1. alpha-NaFeO2-type NaInO2 in R-3m, on the lattice of CuInO2: PBEsol mean distance to the closest neighbouring atom 1.980 angstrom, Na-site bond length averaged over the 2 nearest neighbours 1.931 angstrom
2. Sc₂AlN₃ in P3̄m1, #164: PBEsol on HSE06 bands + spin-orbit coupling electron mobility (directional average, 300 K) 582.0 cm²/(V s), electron mobility in the ab plane at room temperature 585.4 cm²/(V s), electron mobility (∥ c, 300 K) 575.2 cm²/(V s), μh (300 K, directional average) 386.2 cm²/(V s), hole drift mobility μp (⊥ c, T = 300 K) 253.7 cm²/(V s), hole mobility along the c axis at room temperature 651.1 cm²/(V s)
3. VZrTiN₃ in I4mm, #107: PET-OMAD-S (machine-learned potential) cell volume per atom 10.0 Å3/atom
4. TaNbMoP₃ in P6̄, #174: PBEsol resistivity ρ at 300 K 17.6 μΩ·cm